First-principles data

According to DFT-r2SCAN, interstitial Mo in amorphous In2O3 (ensemble mean over amorphous models, lowest-energy site in each) (remark: not checked against measurements; a learned potential made the glass; charge or spin leaves the guest in some cells; a charge between them is left out, as it didn't stay on the guest; inside a band) has an ε(+6/0) − Ev of 1.69 eV.
According to r²SCAN+rVV10 with HSE06 band edges, the Ba_W defect in 2H-tungsten(IV) sulfide (remark: not converged with the cell's size) has an ε(0/-1) − Ev of 0.46 eV, an Ec − ε(0/-1) of 1.12 eV, an ε(-1/-2) − Ev of 1.20 eV and an Ec − ε(-1/-2) of 0.38 eV.